{"formula": "BeAg2GeS4", "sg": "#82", "case": "[110]–[001] shear strain: +3.38%", "xc": "GGA-PBEsol", "ε(0)": 10.3}
{"formula": "chalcopyrite magnesium germanium phosphide", "case": "uniaxial strain ∥ [001]: +2.4%, transverse dimensions constant", "xc": "r2SCAN meta-GGA", "mean nearest-neighbour (NN) spacing [Å]": 2.402, "shortest Mg–neighbor distance in the first coordination shell [Å]": 2.557, "largest Mg–ligand distance in the first coordination shell [Å]": 2.557}
{"formula": "CaMgSeS", "sg": "#38", "case": "-1.2% [010] uniaxial strain", "xc": "HSE06 hybrid DFT", "average volume per atom [Å³ per atom]": 23.8}
{"formula": "ZnPtNi2N", "sg": "#123", "xc": "GGA-PBEsol", "E_form [eV/atom]": -0.06}
{"formula": "CdSnPAs", "sg": "#24", "xc": "PET-OMAD-S (machine-learned potential)", "Hill-averaged shear modulus G_H [GPa]": 26.67, "VRH-averaged elastic modulus E [GPa]": 69.37, "isotropic Poisson ratio (VRH)": 0.300, "v_L (polycrystal) [km/s]": 4.204, "v_t (polycrystal) [km/s]": 2.245, "Debye temperature from elastic constants [K]": 250.6}
{"formula": "SrRuTeO6", "sg": "P312", "case": "at 10 GPa", "xc": "GGA-PBEsol", "calculated bandgap energy [eV]": 0.00}
{"formula": "Ti2TaCu3", "sg": "#10", "xc": "HSE06 hybrid DFT", "calculated bandgap energy [eV]": 0.00}
{"formula": "Zn4Pb2Se4TeS", "sg": "#8", "case": "lattice parameters set to Zn4Hg2Se4TeS values", "xc": "r2SCANh", "calculated bandgap energy [eV]": 0.92}